Simulation summary

Within ωB97M-V/C-PCM//B3LYP-D4, InCl₂(H₂O)–PH₂ + H2O (aqueous In–P cleavage, InP cluster model) (3 further explicit waters, in pure water, hydrolysis) (remark: this method missed its lab check; the metal has fewer neighbors than in many solids, so may react far more easily than its film; the metal may hold too few waters; ωB97M-V's barriers on metals are below measured ones) is found to have an effective activation Gibbs energy at 25 °C (maximum rise above the lowest preceding minimum, reactants included) of 79.5 kJ/mol and a log10 of the reaction rate per bond in 1/s from the Eyring equation for pure water at 25 °C of -1.1.
the aqueous cleavage of the Si-C bond of SiF3-CH2SiH3 (a cluster model of SiC or SiCO) by HF2⁻ (3 further explicit waters, etchant at 1 mol/L, associative path) was studied in ωB97M-V/SMD//B3LYP-D4 (remark: this method missed its lab check), where its effective activation Gibbs energy at 25 °C (maximum rise above the lowest preceding minimum, reactants included) equals 102.5 kJ/mol, its log10 of the reaction rate per bond in 1/s from the Eyring equation at 25 °C with 1 M etchant equals -5.2 and its per-bond log_10(k_TST/L mol⁻¹ s⁻¹) at 25 °C in the dilute limit equals -5.2.
Within LC-ωPBE-D3(BJ)/SMD//B3LYP-D4, the Ge–Ge bond-breaking reaction between HF₂⁻ and GeH(SiH₃)₂-GeH₃, a cluster model for SiGe, in water (3 further explicit waters, etchant at 1 mol/L, an alternative to the lowest path found, direct path with no adduct) (remark: this method missed its lab check; ωB97M-V's barriers for Ge and SiGe are far above those from measured etch rates) is found to have an effective activation Gibbs energy at 25 °C (maximum rise above the lowest preceding minimum, reactants included) of 183.1 kJ/mol.
Within LC-ωPBE-D3(BJ)/SMD//B3LYP-D4, the cleavage of the Si–Si bond in the Si cluster model SiH(SiH₃)₂-SiH₃ by HF in water (3 further explicit waters, etchant at 1 mol/L, direct path with no adduct) (remark: this method missed its lab check) is found to have an effective activation Gibbs energy at 25 °C (maximum rise above the lowest preceding minimum, reactants included) of 132.0 kJ/mol and a log10 of the reaction rate per bond in 1/s from the Eyring equation at 25 °C with 1 M etchant of -10.3.
the aqueous cleavage of the Ge-O bond of Ge(OH)3-OSiH3 (a cluster model of SiGe's oxide) by HF2⁻ (3 further explicit waters, etchant at 1 mol/L, associative path) was studied in ωB97M-V/C-PCM//B3LYP-D4 (remark: this method missed its lab check), where its effective activation Gibbs energy at 25 °C (maximum rise above the lowest preceding minimum, reactants included) equals 28.6 kJ/mol and its log10 of the reaction rate per bond in 1/s from the Eyring equation at 25 °C with 1 M etchant equals 7.8.
Within ωB97M-V/C-PCM//B3LYP-D4, TaO(OH)₂–OTaO(OH)₂ + H₃O⁺(aq) (Ta–O acid hydrolysis, Ta₂O₅ cluster model) (1 further explicit water, etchant at 1 mol/L, hydrolysis) (remark: this method missed its lab check; rough, as its top isn't a saddle; the metal has fewer neighbors than in many solids, so may react far more easily than its film; the metal may hold too few waters; with so few waters the separated reactants lie too high, so the etchant seems too reactive; ωB97M-V's barriers on metals are below measured ones; forms with a further bridge, which can be much lower, were left out) is found to have an effective activation Gibbs energy at 25 °C (maximum rise above the lowest preceding minimum, reactants included) of 119.2 kJ/mol and a log10 of the reaction rate per bond in 1/s from the Eyring equation at 25 °C with 1 M etchant of -8.1.
Within PBE0-D3(BJ)/SMD//B3LYP-D4, the splitting of the silicon–oxygen bond in Si(OH)₃-OH by an F⁻ ion in water (3 further explicit waters, etchant at 1 mol/L, associative path) (remark: this method missed its lab check) is found to have an effective activation Gibbs energy at 25 °C (maximum rise above the lowest preceding minimum, reactants included) of 72.2 kJ/mol and a log10 of the reaction rate per bond in 1/s from the Eyring equation at 25 °C with 1 M etchant of 0.1.
HF attack on a GeH₂(OH)-SGeH₃ cluster representing GeS₂ with Ge–S bond rupture in aqueous medium (3 further explicit waters, etchant at 1 mol/L, associative path) was studied in ωB97M-V/C-PCM//B3LYP-D4 (remark: this method missed its lab check), where its effective activation Gibbs energy at 25 °C (maximum rise above the lowest preceding minimum, reactants included) equals 74.8 kJ/mol and its log10 of the reaction rate per bond in 1/s from the Eyring equation at 25 °C with 1 M etchant equals -0.3.